Relaxed structures from a DFT study of interstitial H at the Frank partial of interstitial type in C (Fd-3m)

They can include metastable forms and reference structures, such as a clean host or a free molecule. Learned potentials proposed many of the starting structures, and made any amorphous part.

The defect in the dipole's cell (C624H, charge +1), relaxed in r2SCAN:
625
Lattice="13.1884 -13.3421 0.0001 13.2961 13.3421 0.0001 0 0 10.0687" pbc="T T T"
C 16.674 -8.159 0.004
C 16.701 -6.634 0.03
C 12.282 -6.462 0.007
C 9.332 -6.062 0.001
C 13.76 -5.965 0.022
C 9.314 -4.499 0.026
C 13.768 -4.425 0.05
C 10.793 -3.913 0.046
C 18.369 2.248 0.04
C 15.32 3.938 0.043
C 12.339 4.427 0.049
C 16.793 4.548 0.022
C 12.348 5.968 0.022
C 13.823 6.474 0.006
C 9.407 6.624 0.03
C 9.434 8.152 0.005
C 18.186 -6.267 0.052
C 18.211 -4.707 0.07
C 19.691 -4.35 0.071
C 15.265 -3.968 0.067
C 19.744 -2.779 0.092
C 15.28 -2.404 0.098
C 10.785 -2.344 0.079
C 16.788 -1.992 0.128
C 7.782 -1.937 0.083
C 12.293 -1.816 0.088
C 12.307 -0.249 0.114
C 13.814 0.258 0.115
H 18.564 1.142 0.105
C 13.825 1.827 0.086
C 9.322 1.922 0.127
C 10.824 2.39 0.097
C 15.334 2.363 0.076
C 6.37 2.74 0.092
C 10.844 3.955 0.066
C 6.424 4.318 0.072
C 7.9 4.685 0.07
C 7.925 6.247 0.052
C 16.776 -0.343 0.207
C 9.33 0.307 0.191
C 7.852 -0.164 0.294
C 18.245 -0.228 0.348
C 5.329 -0.898 1.007
C 20.746 0.91 1.005
C 23.567 -1.253 1.146
C 3.874 -0.719 1.073
C 22.231 -0.708 1.098
C 3.864 0.715 1.094
C 22.212 0.731 1.075
C 2.528 1.26 1.144
C 12.99 -12.576 1.158
C 15.846 -10.585 1.205
C 11.581 -10.528 1.19
C 13.004 -10.008 1.204
C 8.636 -8.688 1.217
C 13.011 -8.494 1.233
C 10.091 -8.063 1.231
C 14.473 -8.016 1.248
C 7.138 -6.289 1.241
C 7.117 -4.738 1.244
C 4.119 -3.128 1.19
C 21.952 -3.118 1.227
C 23.444 -2.754 1.207
C 5.548 -2.384 1.182
C 24.903 1.278 1.152
C 20.552 2.42 1.178
C 4.155 3.113 1.224
C 21.984 3.152 1.189
C 19 4.795 1.246
C 18.976 6.34 1.242
C 11.632 8.018 1.248
C 16.014 8.088 1.23
C 13.091 8.503 1.233
C 17.471 8.718 1.218
C 13.095 10.018 1.204
C 14.516 10.541 1.19
C 14.485 12.076 1.151
C 13.103 12.586 1.158
C 17.394 -8.73 1.261
C 18.913 -6.861 1.313
C 10.073 -6.532 1.255
C 14.49 -6.496 1.276
C 15.975 -6.069 1.294
C 11.543 -5.963 1.271
C 20.415 -4.95 1.312
C 15.996 -4.523 1.322
C 11.538 -4.416 1.299
C 17.486 -4.122 1.343
C 8.568 -4.028 1.289
C 13.031 -3.897 1.314
C 8.536 -2.413 1.331
C 13.038 -2.341 1.342
C 10.037 -1.829 1.348
C 16.09 1.854 1.334
C 13.077 2.349 1.34
C 17.583 2.5 1.323
C 13.082 3.905 1.312
C 8.622 4.09 1.338
C 17.538 4.096 1.294
C 14.573 4.433 1.297
C 10.111 4.509 1.32
C 5.698 4.929 1.31
C 14.565 5.98 1.27
C 10.132 6.059 1.294
C 11.616 6.496 1.276
C 16.034 6.561 1.255
C 7.199 6.841 1.313
C 8.715 8.721 1.262
C 17.521 -2.545 1.383
C 19.024 -2.178 1.426
C 14.548 -1.848 1.359
C 14.557 -0.27 1.382
C 10.064 -0.233 1.412
C 16.061 0.237 1.418
C 11.562 0.277 1.382
C 11.568 1.849 1.357
C 7.087 2.093 1.422
C 8.585 2.499 1.376
C 18.978 -0.507 1.685
C 7.121 0.435 1.665
C 5.73 -0.065 2.157
C 20.364 0.054 2.155
C 21.465 -1.048 2.346
C 4.633 1.048 2.342
C 13.666 -12.064 2.42
C 3.353 -2.724 2.435
C 3.246 -1.238 2.362
C 1.855 -0.75 2.397
C 24.245 -0.748 2.406
C 1.849 0.757 2.405
C 24.236 0.762 2.397
C 22.844 1.253 2.363
C 22.746 2.742 2.434
C 12.428 12.074 2.42
C 13.708 -10.527 2.457
C 10.861 -10.032 2.454
C 15.152 -10.048 2.47
C 10.835 -8.527 2.483
C 15.19 -8.55 2.501
C 16.674 -8.158 2.522
C 12.285 -7.987 2.497
C 7.87 -6.73 2.499
C 16.702 -6.633 2.549
C 12.283 -6.462 2.524
C 9.33 -6.066 2.518
C 13.76 -5.963 2.54
C 9.313 -4.501 2.544
C 6.381 -4.309 2.491
C 6.321 -2.754 2.478
C 21.244 -2.525 2.479
C 4.863 2.518 2.477
C 19.786 2.787 2.475
C 19.732 4.35 2.49
C 16.794 4.543 2.546
C 21.189 5.074 2.485
C 12.348 5.967 2.539
C 16.777 6.101 2.52
C 13.823 6.474 2.524
C 9.407 6.624 2.548
C 18.24 6.769 2.5
C 13.819 7.999 2.497
C 9.434 8.152 2.523
C 18.216 8.301 2.485
C 15.267 8.546 2.483
C 10.914 8.551 2.502
C 15.238 10.048 2.454
C 10.949 10.052 2.471
C 12.391 10.535 2.458
C 18.186 -6.265 2.572
C 18.212 -4.707 2.591
C 13.771 -4.423 2.568
C 19.689 -4.345 2.594
C 15.266 -3.96 2.585
C 10.793 -3.914 2.563
C 19.745 -2.772 2.617
C 15.288 -2.393 2.617
C 10.784 -2.344 2.596
C 7.782 -1.937 2.601
C 16.788 -1.937 2.648
C 12.293 -1.817 2.605
C 12.306 -0.249 2.63
C 13.813 0.258 2.631
C 13.826 1.826 2.601
C 9.322 1.922 2.644
C 18.34 1.988 2.579
C 10.824 2.39 2.614
C 15.337 2.36 2.591
C 6.37 2.74 2.609
C 15.321 3.935 2.56
C 10.844 3.955 2.584
C 6.424 4.318 2.59
C 12.339 4.427 2.566
C 7.9 4.685 2.587
C 7.925 6.247 2.571
C 16.782 -0.308 2.714
C 9.33 0.307 2.708
C 7.852 -0.164 2.811
C 18.252 0.143 2.815
C 5.328 -0.898 3.524
C 20.763 0.91 3.529
C 3.873 -0.719 3.59
C 22.232 -0.708 3.615
C 3.863 0.715 3.612
C 22.219 0.729 3.591
C 12.99 -12.576 3.675
C 15.846 -10.585 3.722
C 11.581 -10.528 3.707
C 13.004 -10.008 3.721
C 8.634 -8.692 3.735
C 10.091 -8.065 3.747
C 4.118 -3.128 3.707
C 21.95 -3.115 3.745
C 23.444 -2.753 3.724
C 5.548 -2.384 3.699
C 23.567 -1.253 3.663
C 2.528 1.26 3.661
C 24.903 1.278 3.669
C 20.554 2.405 3.697
C 4.155 3.113 3.742
C 21.983 3.149 3.706
C 16.014 8.088 3.748
C 17.471 8.718 3.735
C 13.095 10.018 3.722
C 14.516 10.542 3.707
C 14.485 12.076 3.669
C 13.103 12.586 3.675
C 17.394 -8.73 3.778
C 13.012 -8.494 3.75
C 14.473 -8.014 3.765
C 18.913 -6.86 3.831
C 10.073 -6.533 3.772
C 14.491 -6.493 3.793
C 7.136 -6.295 3.757
C 15.977 -6.064 3.811
C 11.543 -5.963 3.788
C 20.414 -4.946 3.83
C 7.117 -4.741 3.761
C 15.999 -4.514 3.838
C 11.538 -4.416 3.816
C 8.567 -4.03 3.806
C 13.031 -3.896 3.831
C 8.536 -2.414 3.848
C 17.578 2.437 3.838
C 13.082 3.904 3.829
C 17.544 4.062 3.802
C 14.573 4.43 3.814
C 10.111 4.509 3.837
C 18.994 4.774 3.76
C 5.698 4.93 3.828
C 14.565 5.978 3.787
C 10.132 6.059 3.811
C 18.975 6.329 3.757
C 11.616 6.496 3.793
C 16.034 6.559 3.773
C 7.198 6.844 3.831
C 11.631 8.018 3.766
C 13.091 8.503 3.75
C 8.714 8.724 3.78
C 17.489 -4.102 3.857
C 17.525 -2.509 3.895
C 13.039 -2.341 3.859
C 19.02 -2.107 3.942
C 10.037 -1.829 3.865
C 14.547 -1.845 3.876
C 14.554 -0.27 3.9
C 10.064 -0.233 3.929
C 16.05 0.239 3.931
C 11.562 0.276 3.899
C 11.568 1.849 3.874
C 16.081 1.843 3.86
C 7.087 2.093 3.939
C 13.078 2.348 3.857
C 8.586 2.499 3.893
C 8.622 4.09 3.855
C 18.984 -0.437 4.189
C 7.121 0.435 4.183
C 5.73 -0.065 4.674
C 20.366 0.072 4.679
C 13.665 -12.064 4.937
C 3.246 -1.238 4.879
C 21.463 -1.042 4.864
C 1.855 -0.75 4.914
C 24.244 -0.748 4.924
C 1.849 0.757 4.922
C 24.236 0.762 4.915
C 4.633 1.048 4.86
C 22.846 1.252 4.882
C 12.428 12.074 4.938
C 13.708 -10.526 4.974
C 10.861 -10.032 4.971
C 15.152 -10.047 4.987
C 10.835 -8.527 5
C 15.191 -8.549 5.018
C 16.674 -8.157 5.039
C 12.285 -7.987 5.014
C 7.869 -6.733 5.015
C 12.283 -6.461 5.041
C 9.33 -6.067 5.035
C 6.38 -4.311 5.007
C 6.322 -2.755 4.994
C 3.353 -2.723 4.952
C 21.241 -2.518 4.997
C 4.863 2.518 4.994
C 22.746 2.741 4.952
C 19.784 2.78 4.992
C 19.73 4.341 5.005
C 21.188 5.071 5
C 16.779 6.094 5.033
C 13.823 6.473 5.04
C 18.241 6.764 5.014
C 13.819 7.999 5.014
C 9.433 8.153 5.04
C 18.216 8.299 5
C 15.267 8.546 4.999
C 10.914 8.552 5.019
C 15.237 10.048 4.971
C 10.949 10.052 4.988
C 12.39 10.535 4.975
C 16.702 -6.631 5.065
C 18.186 -6.261 5.087
C 13.761 -5.962 5.057
C 18.211 -4.698 5.105
C 9.313 -4.501 5.061
C 13.772 -4.421 5.084
C 19.686 -4.331 5.108
C 15.267 -3.956 5.102
C 10.793 -3.914 5.08
C 19.738 -2.75 5.128
C 15.289 -2.389 5.133
C 10.784 -2.344 5.113
C 7.782 -1.938 5.117
C 12.293 -1.817 5.122
C 12.306 -0.25 5.148
C 13.811 0.257 5.148
C 13.825 1.825 5.12
C 18.331 1.967 5.11
C 10.825 2.39 5.132
C 15.332 2.358 5.111
C 6.37 2.74 5.126
C 15.321 3.93 5.078
C 10.844 3.955 5.101
C 6.424 4.318 5.107
C 12.339 4.426 5.083
C 16.798 4.528 5.057
C 7.9 4.686 5.104
C 12.348 5.967 5.056
C 7.925 6.248 5.087
C 9.406 6.625 5.065
C 16.789 -1.926 5.163
C 16.781 -0.304 5.228
C 9.33 0.307 5.226
C 9.322 1.922 5.161
C 7.852 -0.164 5.329
C 18.251 0.164 5.334
C 5.329 -0.898 6.041
C 20.764 0.914 6.048
C 3.873 -0.719 6.107
C 22.23 -0.706 6.133
C 3.863 0.715 6.129
C 22.218 0.731 6.111
C 12.989 -12.576 6.193
C 15.846 -10.584 6.239
C 11.581 -10.528 6.224
C 13.004 -10.008 6.238
C 4.118 -3.128 6.223
C 23.443 -2.753 6.241
C 5.548 -2.384 6.216
C 23.566 -1.252 6.181
C 2.528 1.26 6.178
C 24.902 1.278 6.187
C 20.556 2.408 6.215
C 21.983 3.15 6.223
C 13.095 10.018 6.239
C 14.516 10.542 6.224
C 14.485 12.076 6.186
C 13.102 12.586 6.193
C 8.635 -8.692 6.25
C 17.394 -8.73 6.295
C 13.012 -8.494 6.267
C 10.091 -8.064 6.264
C 14.474 -8.014 6.282
C 18.913 -6.859 6.346
C 10.073 -6.533 6.289
C 14.492 -6.493 6.31
C 7.136 -6.295 6.273
C 15.977 -6.063 6.327
C 11.543 -5.963 6.305
C 20.412 -4.944 6.343
C 7.117 -4.74 6.277
C 11.538 -4.416 6.333
C 8.568 -4.03 6.323
C 13.031 -3.896 6.348
C 21.949 -3.114 6.26
C 4.155 3.113 6.259
C 13.082 3.904 6.347
C 17.544 4.065 6.317
C 14.573 4.43 6.33
C 18.994 4.775 6.274
C 5.698 4.93 6.344
C 14.565 5.979 6.303
C 10.132 6.059 6.328
C 18.975 6.33 6.272
C 11.616 6.496 6.31
C 16.034 6.56 6.285
C 7.198 6.844 6.346
C 11.631 8.018 6.282
C 16.013 8.088 6.262
C 13.091 8.503 6.267
C 8.713 8.725 6.296
C 17.471 8.718 6.25
C 15.999 -4.514 6.354
C 17.488 -4.101 6.371
C 17.525 -2.507 6.41
C 8.536 -2.414 6.365
C 13.039 -2.341 6.376
C 10.037 -1.829 6.382
C 14.547 -1.845 6.392
C 14.554 -0.27 6.418
C 10.064 -0.233 6.447
C 16.049 0.239 6.448
C 11.563 0.276 6.416
C 11.568 1.849 6.392
C 16.081 1.844 6.382
C 13.078 2.348 6.375
C 17.577 2.44 6.359
C 8.586 2.499 6.41
C 8.622 4.09 6.372
C 10.111 4.509 6.354
C 19.021 -2.106 6.457
C 7.087 2.093 6.456
C 18.98 -0.436 6.709
C 7.121 0.435 6.7
C 5.73 -0.065 7.191
C 20.36 0.076 7.198
C 3.246 -1.238 7.396
C 21.459 -1.043 7.382
C 1.855 -0.75 7.431
C 24.243 -0.748 7.441
C 1.849 0.757 7.439
C 24.234 0.762 7.435
C 4.633 1.048 7.377
C 22.842 1.253 7.402
C 13.665 -12.064 7.455
C 13.708 -10.526 7.491
C 10.862 -10.032 7.488
C 15.152 -10.047 7.504
C 10.836 -8.527 7.517
C 15.19 -8.549 7.535
C 12.285 -7.987 7.531
C 7.87 -6.73 7.531
C 6.381 -4.309 7.523
C 6.322 -2.754 7.511
C 3.353 -2.724 7.468
C 21.242 -2.522 7.513
C 4.863 2.518 7.511
C 22.746 2.742 7.469
C 19.788 2.791 7.508
C 19.733 4.352 7.52
C 21.19 5.076 7.516
C 16.776 6.103 7.545
C 18.24 6.769 7.528
C 13.819 7.999 7.531
C 18.216 8.302 7.516
C 15.267 8.546 7.516
C 10.914 8.552 7.536
C 15.238 10.048 7.488
C 10.948 10.052 7.505
C 12.39 10.535 7.492
C 12.427 12.074 7.455
C 16.674 -8.158 7.556
C 16.702 -6.632 7.581
C 12.283 -6.461 7.558
C 18.186 -6.264 7.603
C 9.331 -6.066 7.552
C 13.76 -5.963 7.574
C 18.211 -4.704 7.618
C 9.313 -4.5 7.578
C 13.771 -4.423 7.601
C 19.688 -4.341 7.62
C 15.266 -3.959 7.618
C 10.793 -3.914 7.597
C 19.741 -2.765 7.639
C 15.288 -2.393 7.649
C 10.785 -2.344 7.631
C 7.782 -1.937 7.634
C 12.293 -1.816 7.639
C 13.826 1.826 7.639
C 18.337 2 7.631
C 10.824 2.39 7.649
C 15.335 2.36 7.63
C 6.37 2.74 7.643
C 15.32 3.936 7.595
C 10.844 3.955 7.618
C 6.424 4.318 7.623
C 12.339 4.427 7.6
C 16.794 4.547 7.566
C 7.9 4.686 7.621
C 12.348 5.967 7.573
C 7.925 6.248 7.603
C 13.823 6.474 7.557
C 9.406 6.625 7.582
C 9.433 8.153 7.556
C 16.787 -1.936 7.678
C 16.78 -0.313 7.746
C 12.307 -0.25 7.667
C 9.33 0.307 7.743
C 13.814 0.258 7.667
C 9.322 1.922 7.678
C 7.852 -0.164 7.846
C 18.238 0.135 7.86
C 5.329 -0.898 8.558
C 3.874 -0.719 8.624
C 3.863 0.715 8.646
C 22.211 0.732 8.631
C 20.748 0.914 8.57
C 12.989 -12.576 8.71
C 11.581 -10.528 8.741
C 4.119 -3.128 8.74
C 5.548 -2.384 8.733
C 23.564 -1.252 8.698
C 22.227 -0.707 8.65
C 2.528 1.26 8.695
C 24.903 1.278 8.704
C 20.557 2.424 8.732
C 21.986 3.154 8.739
C 14.516 10.541 8.741
C 14.485 12.076 8.703
C 13.103 12.586 8.71
C 15.846 -10.585 8.756
C 13.004 -10.008 8.756
C 8.637 -8.686 8.767
C 17.394 -8.73 8.812
C 13.012 -8.494 8.784
C 10.092 -8.063 8.781
C 14.473 -8.016 8.799
C 10.073 -6.531 8.806
C 14.49 -6.495 8.827
C 7.138 -6.289 8.79
C 15.976 -6.067 8.844
C 11.543 -5.962 8.822
C 7.117 -4.737 8.794
C 11.538 -4.416 8.85
C 8.568 -4.028 8.84
C 21.95 -3.117 8.777
C 23.443 -2.753 8.758
C 4.155 3.113 8.776
C 17.537 4.103 8.821
C 14.572 4.433 8.847
C 18.999 4.797 8.788
C 14.565 5.98 8.821
C 10.132 6.059 8.845
C 18.976 6.341 8.787
C 11.616 6.496 8.827
C 16.034 6.561 8.803
C 11.631 8.018 8.799
C 16.014 8.088 8.78
C 13.091 8.503 8.784
C 8.715 8.722 8.813
C 17.471 8.718 8.768
C 13.095 10.018 8.756
C 18.913 -6.861 8.863
C 20.414 -4.949 8.859
C 15.997 -4.52 8.87
C 17.489 -4.118 8.886
C 13.031 -3.897 8.865
C 17.524 -2.529 8.921
C 8.536 -2.413 8.882
C 13.038 -2.341 8.893
C 10.037 -1.829 8.899
C 14.549 -1.848 8.909
C 14.559 -0.27 8.938
C 11.563 0.277 8.933
C 11.568 1.849 8.909
C 16.09 1.856 8.904
C 13.077 2.349 8.892
C 8.585 2.499 8.927
C 17.58 2.517 8.856
C 13.082 3.905 8.864
C 8.622 4.09 8.889
C 10.111 4.509 8.871
C 5.698 4.929 8.861
C 7.199 6.842 8.863
C 19.039 -2.164 8.956
C 10.064 -0.233 8.964
C 16.064 0.234 8.965
C 7.087 2.093 8.973
C 18.991 -0.539 9.222
C 7.121 0.435 9.217
C 5.73 -0.065 9.708
C 20.362 0.06 9.72
C 3.246 -1.239 9.914
C 21.464 -1.049 9.902
C 1.856 -0.751 9.948
C 4.633 1.048 9.894
C 22.842 1.253 9.917
C 13.666 -12.064 9.972
C 13.708 -10.527 10.009
C 10.862 -10.032 10.005
C 15.152 -10.048 10.021
C 10.835 -8.527 10.034
C 12.285 -7.987 10.049
C 7.875 -6.722 10.05
C 6.381 -4.309 10.041
C 6.322 -2.754 10.029
C 3.353 -2.724 9.986
C 21.246 -2.527 10.033
C 24.244 -0.748 9.958
C 1.849 0.757 9.956
C 24.235 0.762 9.951
C 4.863 2.518 10.029
C 22.746 2.742 9.986
C 19.805 2.866 10.022
C 19.753 4.393 10.039
C 21.195 5.091 10.035
C 18.241 6.77 10.049
C 13.819 7.999 10.048
C 18.216 8.302 10.035
C 15.268 8.546 10.034
C 15.238 10.048 10.005
C 10.949 10.052 10.022
C 12.391 10.535 10.009
C 12.428 12.074 9.972
C 15.19 -8.55 10.053
C 16.777 6.104 10.068
C 10.914 8.551 10.053
